Mo2Co3Si (P63/mmc) by HSE12s → calculated band gap 0.00 eV
Fe$_{14}$AlPb (Cmmm) by HSE12 → electronic density of states near the Fermi level (within about 0.4 eV) 0.281 states/eV per atom, spin polarisation near the Fermi level -29.68 %, maximum site-projected spin moment 3.125 μB